DFT results

Mn$_{3}$AlC (Pm$\bar{3}$m) by r2SCAN → bulk modulus 118 GPa
collapsed tetragonal CaFe2As2 (I4/mmm), no spin by r2SCAN → shear modulus 64 GPa, Young's modulus 156 GPa
hexagonal NiSe (P63/mmc) by r2SCAN linear response → magnon bandwidth by linear response 330 meV, Curie-Weiss temperature by linear response -566 K, magnon speed by linear response 110.7 km/s
AcOI (actinium oxyiodide) (P4/nmm) by r2SCAN+rVV10 → formation energy -3.11 eV per atom
Na$_{2}$NiN (P2/c) by r2SCAN → density 3.27 g/cm³, energy above competing phases 97 meV/atom, cohesive energy 2.98 eV/atom
RbSbSe$_{2}$ (P2$_{1}$/c) by r2SCAN+rVV10 → computed band gap 1.50 eV
Li$_{4}$TiO$_{4}$ (lithium orthotitanate) (Cmcm) by r2SCAN → shear modulus 45.7 GPa, Young's modulus 117 GPa
Li$_{2}$CdS$_{2}$ (P$\bar{4}$m2) by HSEsol → volume 18.7 Å³ per atom
FeP$_{2}$O$_{7}$ (C2) by r2SCAN+U → magnetic moment 0.40 μB per atom
Cr$_{2}$TiO$_{4}$ (Fd$\bar{3}$m), transition: Curie by r2SCAN+U fit to orders, Monte Carlo → Curie temperature by the fit to orders 175 K
K$_{2}$NiPt$_{2}$S$_{4}$ (Fmmm) by r2SCAN+rVV10 → volume 22.4 Å³ per atom
TeSe$_{2}$ (P$\bar{3}$m1) by vdW-DF-cx → exfoliation energy 25.1 meV/Å²
CeNi$_{2}$ (Fd$\bar{3}$m) by PBE → density 9.18 g/cm³, energy above competing phases -6 meV/atom, cohesive energy 5.00 eV/atom, states at Fermi level 1.69 per eV per atom
Li2CoGe (F-43m) by r2SCAN → formation energy -0.17 eV per atom
Sr$_{5}$Cu$_{2}$F$_{12}$ (P4/mmm) by HSE06 → computed band gap 3.58 eV
LuAcBe$_{2}$Si$_{2}$ (P6$_{3}$/mmc) by r2SCAN → shear modulus 73.7 GPa, Young's modulus 172 GPa